AFQMC on the volume (with the RPA's size correction and r²SCAN's curve) gives SiTe2 (I-42d) an AFQMC equilibrium volume of 32.63 Å^3/atom and a bulk modulus from auxiliary-field quantum Monte Carlo of 19 GPa.